formula	case	method	remark	E<sub>seg</sub> relative to a substitutional site in bulk Mo (negative if bound) [eV]
Y at the bcc Mo Σ13 (431)[-111] symmetric tilt boundary	Mo substitutional site, 3.5 Å off the boundary plane, 1 solute/1.01 nm²	r2SCAN	this method missed its lab check	-0.04